Simulation summary

Q: What does r²SCAN give for LaMg11Cu (space group C2/m)?
A: The atomic volume is 22.8 Å³ per atom.

Task: estimate the HSE result for monoclinic Pr₂NdPmN₄ (space group P2/m, #10) (remark: 4f levels left out).
Answer: calculated min. direct gap 0.56 eV

Task: estimate the r²SCAN result for BaWN3 (space group P21/c).
Answer: electron effective mass perpendicular to the bc plane 0.48 m_e, m_e* along b 1.6 m_e and electron effective mass along the c axis 3.0 m_e

Task: estimate the r2SCAN+rVV10 result for monoclinic CsSb₂ (space group C2/m, #12).
Answer: energy above the ground-state hull 39 meV per atom, cohesion energy 2.53 eV/atom, density 5.25 g/cm³ and SOC-corrected formation energy -0.413 eV/atom

Q: What does r²SCAN give for monoclinic Sc₃NiGa₃ (space group C2/m, #12)?
A: The hyperbolic bandwidth is 0.00 eV and the mean imaginary part of the interband dielectric function from 800 to 2500 nm is 37.

Q: What does r2SCAN+rVV10 give for CsTl2ClF2 (space group P21/m)?
A: The electron effective mass m* is 0.95 m_e.

Task: estimate the r²SCAN result for hexagonal Ti₆ZnBi (space group P6̄m2, #187).
Answer: atomic volume 17.6 Å³ per atom

Task: estimate the r2SCAN+SOC result for triclinic Ba₄Bi₃F₁₇ (space group P1, #1).
Answer: valence-band spin-splitting energy 0.00 meV, conduction-band spin splitting 6 meV and SOC-induced spin-splitting parameter α (conduction band) 0.06 eV Å

Task: estimate the r2SCAN+rVV10 result for triclinic C₇H₃FIN (space group P1̄, #2).
Answer: nearest-neighbour C–H distance 1.08 angstrom, nearest-neighbour C–N distance 1.16 angstrom, nearest-neighbour C–F distance 1.34 angstrom, smallest carbon–carbon separation d_min 1.38 angstrom and nearest-neighbour C–I distance 2.09 angstrom

Task: estimate the r2SCAN+rVV10 result for Hf(HPO3)2 (space group P-3m1).
Answer: average volume of hafnium atoms by Bader partitioning 9.8 Å3, average volume of hydrogen atoms by Bader partitioning 9.2 Å3, average volume of phosphorus atoms by Bader partitioning 3.5 Å3 and average volume of oxygen atoms by Bader partitioning 16.5 Å3

Task: estimate the r²SCAN result for rhombohedral ScHfSb₂ (space group R3̄m, #166).
Answer: average volume of scandium atoms by Bader partitioning 12.3 Å3, average volume of hafnium atoms by Bader partitioning 16.2 Å3 and average volume of antimony atoms by Bader partitioning 35.3 Å3

Task: estimate the r²SCAN result for trigonal Ba₂Pd₁₂P₇ (space group P3̄, #147).
Answer: Drude plasma frequency 2.51 eV, Fermi-surface rms average of v_F 2.56 ×10⁵ m/s, ρλ 22.1 ×10⁻¹⁶ Ω m², ω_p,min 2.06 eV, plasma frequency along the direction where it is highest 3.23 eV and product of resistivity and electron mean free path along the most favourable axis 14.7 ×10⁻¹⁶ Ω m²

Q: What does r2SCAN+rVV10 give for LaNCl3 (space group P-1)?
A: The conduction-band effective mass at 15° to the b direction is 2.8 m_e and the effective electron mass in the a direction is 7.0 m_e.

Q: What does r2SCAN+rVV10 give for monoclinic CsYTiS₄ (space group P2₁/m, #11)?
A: The mean Bader charge on cesium atoms is 0.84 e, the mean Bader charge on yttrium atoms is 2.04 e, the mean Bader charge on titanium atoms is 1.77 e and the mean Bader charge on sulfur atoms is -1.16 e.

Q: What does r2SCAN+rVV10 give for monoclinic Cs₂GeO₂S (space group C2/m, #12)?
A: The E_f is -1.68 eV/atom.

Q: What does r2SCAN shifted to the HSE06 gap give for monoclinic Na₂Ti₄O₉ (space group C2/m, #12)?
A: The real part of the refractive index for E ∥ b at 589 nm is 2.05, the principal refractive index at 589 nm (38° from a) is 2.06 and the index of refraction at 589 nm for light polarized 21° from the c-axis is 2.14.

Q: What does r2SCAN shifted to the HSE06 gap give for tetragonal AgAlGeS₄ (space group I4̄, #82)?
A: The refractive index at 589 nm (E ⊥ c) is 2.40 and the refractive index for 589 nm light polarised parallel to the c-axis is 2.34.

Q: What does r²SCAN give for PbLa3VO8 (space group Cmcm)?
A: The electron effective mass m_n* (density of states) is 6.9 m_e, the effective density of states in the conduction band at 300 K is 4.6e+20 per cm³, the CB1–CB2 separation is 0.00 eV, the m_h is 4.1 m_e, the valence band DOS mass is 8.6 m_e and the VB effective density of states at 300 K is 6.3e+20 per cm³.

Q: What does r²SCAN give for hexagonal V₃SiC₂ (space group P6₃/mmc, #194)?
A: The atomic volume is 10.4 Å³ per atom.

Task: estimate the r2SCAN+rVV10 result for Cs2PbPoSe (space group P21/m).
Answer: average volume of cesium atoms by Bader partitioning 41.4 Å3, average volume of lead atoms by Bader partitioning 32.6 Å3, average volume of polonium atoms by Bader partitioning 59.6 Å3 and average volume of selenium atoms by Bader partitioning 45.3 Å3

Q: What does r2SCAN+rVV10 give for cubic PdSb₃ (space group Im3̄, #204)?
A: The calculated VBM–CBM gap is 0.00 eV.

Task: estimate the r²SCAN result for trigonal NaCuCdS₂ (space group P3m1, #156).
Answer: effective mass of conduction electrons within the a–b plane 0.17 m_e and electron effective mass along the c axis 0.31 m_e

Task: estimate the r2SCAN+rVV10 result for triclinic C₁₀H₂₀O₄ (space group P1̄, #2).
Answer: E_f -0.35 eV/atom

Q: What does r²SCAN give for TiVMoRh (space group P4mm)?
A: The ε″ (interband, 0.5 eV) is 97, the ε″ (interband, 0.75 eV) is 64, the ε″ (interband, 1 eV) is 56, the ε″ (interband, 1.25 eV) is 56, the ε″ (interband, 1.5 eV) is 67 and the ε″ (interband, 2 eV) is 34.

Q: What does r2SCAN shifted to the HSE06 gap give for NdTbCu2O2Te2 (space group P4mm)?
A: The refractive index at 589 nm (E ⊥ c) is 3.09 and the refractive index for 589 nm light polarised parallel to the c-axis is 3.01.

Q: What does r²SCAN give for monoclinic NiTeSe₃ (space group C2/m, #12)?
A: The Drude plasma frequency is 2.48 eV, the Fermi-surface rms average of v_F is 3.64 ×10⁵ m/s, the ρλ is 31.0 ×10⁻¹⁶ Ω m², the ω_p,min is 2.16 eV, the plasma frequency along the direction where it is highest is 2.99 eV and the product of resistivity and electron mean free path along the most favourable axis is 22.9 ×10⁻¹⁶ Ω m².

Q: What does r²SCAN give for monoclinic Cs₂IrTe₃O₁₂ (space group C2/m, #12)?
A: The magnitude of m_s(Ir) with SOC is 0.43 Bohr magnetons and the total spin magnetic moment with spin-orbit coupling is 0.94 μB per formula unit.

Task: estimate the r²SCAN result for tetragonal Mg₄Sn₅ (space group I4/mmm, #139).
Answer: nearest-neighbour Mg–Sn distance 3.15 angstrom

Q: What does r²SCAN give for orthorhombic ScNbB₃ (space group Cmcm, #63)?
A: The ρλ along the worst axis is 20.5 ×10⁻¹⁶ Ω m².

Q: What does r²SCAN give for orthorhombic La₂IrSn (space group Cmcm, #63)?
A: The La-5d N(E_F) per eV per La atom is 0.48, the La-4f N(E_F) per eV per La atom is 0.059, the Ir-5d N(E_F) per eV per Ir atom is 0.16, the Sn-5s N(E_F) per eV per Sn atom is 0.022 and the Sn-5p N(E_F) per eV per Sn atom is 0.51.

Q: What does r²SCAN give for Sc2ZnGa2 (space group P4/mbm)?
A: The hyperbolic bandwidth is 0.00 eV and the mean imaginary part of the interband dielectric function from 800 to 2500 nm is 30.

Q: What does r²SCAN give for Na2Cu4S3 (space group C2/m)?
A: The electron effective mass m* is 0.46 m_e.